Compound	Symmetry	System	Functional	Remark	Result
PtFeV	Cmcm	-	r2SCAN meta-GGA	-	field gradient Vzz (Pt) 5.44 ×10²¹ V/m²; field gradient's asymmetry (Pt) 0.12
Sc3YO6	Ia-3	native O interstitial (O(i)), at the chemical potential limit most favorable to the defect	r2SCAN with HSE06 band edges	-	formation energy with Fermi level in mid gap 0.65 eV
aluminum niobate	I41md	at T = 300 K	r2SCAN meta-GGA	-	lattice thermal conductivity within one 100 nm grain (a) 3.9 W/(m K); lattice thermal conductivity within one 100 nm grain (b) 3.9 W/(m K); lattice thermal conductivity within one 100 nm grain (c) 3.1 W/(m K)
Ta2NbIr	P42/mmc	193Ir Mössbauer spectrum	r2SCAN meta-GGA	-	quadrupole splitting (Ir) 0.68 mm/s; field gradient Vzz (Ir) 4.07 ×10²¹ V/m²; field gradient's asymmetry (Ir) 0.73
AlLaCa	C2/m	-	r2SCAN meta-GGA	-	quadrupole coupling size (La) 58.8 MHz; highest NQR line (La) 12.6 MHz; field gradient Vzz (Al) -1.37 ×10²¹ V/m²; field gradient's asymmetry (Al) 0.99; quadrupole coupling size (Al) 4.85 MHz; highest NQR line (Al) 1.28 MHz
La2SnO2S3	Pnma	electrons	HSE06 with spin–orbit coupling	-	highest power factor over relaxation time (300 K) 3.0 ×10¹⁰ W/(m K² s); highest power factor over relaxation time (600 K) 12 ×10¹⁰ W/(m K² s); highest power factor over relaxation time (900 K) 20 ×10¹⁰ W/(m K² s)
Cu6Sn5 (110) on a TiH2 (101) substrate	-	-	r2SCAN+rVV10	the work of separation and contact potential missed their lab checks	work of separation 1.41 J/m²; contact potential 0.30 eV
Sn2Au2LaBa	P-3m1	-	r2SCAN meta-GGA	-	field gradient Vzz (Au) 33.0 ×10²¹ V/m²; field gradient's asymmetry (Au) 0.00; quadrupole coupling size (Au) 436 MHz; highest NQR line (Au) 218 MHz
Ir2MgSi	P4/mmm	-	r2SCAN meta-GGA	-	field gradient Vzz (Ir) 8.48 ×10²¹ V/m²; field gradient's asymmetry (Ir) 0.00; quadrupole coupling size (Ir) 167 MHz; highest NQR line (Ir) 83.7 MHz; field gradient Vzz (Si) -1.48 ×10²¹ V/m²
amorphous Nb0.7Al0.3O2.2 on GaN	-	-	r2SCAN meta-GGA	a learned potential made the glass	insulator density 3.624 g/cm³; insulator's optical permittivity 3.648
double perovskite barium indium tantalate	-	substitutional Co on the Ta site (Co(Ta)), at the chemical potential limit most favorable to the defect	r2SCAN with HSE06 band edges	-	formation energy with Fermi level in mid gap -0.37 eV
TiV2Ru3	P4/mmm	-	r2SCAN meta-GGA	-	field gradient Vzz (Ti) 0.29 ×10²¹ V/m²; field gradient's asymmetry (Ti) 0.11; quadrupole coupling size (Ti) 1.72 MHz; highest NQR line (Ti) 0.369 MHz; field gradient Vzz (V) -1.11 ×10²¹ V/m²; field gradient's asymmetry (V) 0.09
HfO2 (010) [Pbca] on a BaSb2O6 (10-11) substrate	-	-	r2SCAN+rVV10	-	interface dipole 1.10 eV
KFe(SO4)2·H2O	P21/m	-	r2SCAN with spin–orbit coupling	-	orbital moments (spins along [−0.47 −0.10 1], Fe) 0.016 μB; orbital moments (spins along [−0.97 1 −0.46], Fe) 0.014 μB
Zn4Mg4Ba3	I-43m	-	r2SCAN meta-GGA	-	net moment 0.00 μB/atom
Al2BaP2	P21/c	-	HSE06 with spin–orbit coupling	-	undoped Seebeck coefficient (best conducting, 900 K) 42 μV/K